DFT results

single Co adatom on Sb-substituted Ru(0001) (Sb in 1/4 of the top layer) by PBEsol (remark: the added element's arrangement is assumed) => d_min(adatom–Ru) at the saddle point of the lowest-energy hopping path 2.19 Å, transition-state height above the clean surface's topmost atom, for the lowest-barrier hop 1.43 Å, q_Bader at the saddle point of the easiest hop 0.07 e, absolute Hirshfeld spin moment of the adatom at the saddle point of the easiest hop 1.54 Bohr magnetons